Computed values

Within SevenNet-l3i5 (machine-learned potential), Y5PtS4 [#139] is found to have a bulk modulus of 90 GPa. Within HSE03, W4PtCuAl10 [#139] is found to have a bulk modulus of 170 GPa. orthorhombic PtSi [#62] was studied in DFT (PBEsol), where its bulk modulus equals 196 GPa. Within MACE-MPA-0 (machine-learned potential), IrRuRh4Ni2Al8 [#44] is found to have a bulk modulus of 200 GPa. Within rVV10, Bi2S2Se [#166] is found to have a bulk modulus of 38 GPa. WPt2Ni [#139] was studied in DFT (PBEsol), where its bulk modulus equals 307 GPa. Within SevenNet-l3i5+D3(BJ) (machine-learned potential), ordered W0.5Mo0.5SeTe [#12] is found to have a bulk modulus of 53 GPa. Within DFT (PBEsol), Zr6AlCrO2 [#38] is found to have a bulk modulus of 150 GPa. Within SevenNet-l3i5 (machine-learned potential), MgPtIn [#216] is found to have a bulk modulus of 79 GPa. Within PET-MAD-S 1.6 (machine-learned potential), Ba3Ru4Ga4 [#217] is found to have a bulk modulus of 69 GPa. Within DFT (PBEsol), CaYIr2Ga [Imm2] is found to have a bulk modulus of 118 GPa. Within MACE-MPA-0 (machine-learned potential), MgSc2Pd3 [P4/mmm] is found to have a bulk modulus of 93 GPa.